First-principles data

Formula  Case  Method  Remark  ¹⁷O QCC (C_Q) [MHz]
amorphous InGaZnO4 (cooled at 270 K/ps)  O atom (bonded to 1 In and 2 Ga; 2.61 Å from the defect) at an O vacancy holding one H (charge -1; as H on metal; the missing O was bonded to 2 In and 2 Zn; nearest metals Zn at 1.7 Å, Zn at 1.9 Å, In at 2.7 Å, In at 2.7 Å and Ga at 3.2 Å)  LAK on r2SCAN geometries  such values missed their lab check; a learned potential made the glass; metals trap two of the electrons, and in HSE06 such forms are almost never as stable as charge +1; includes a lasting rearrangement of the glass  4.31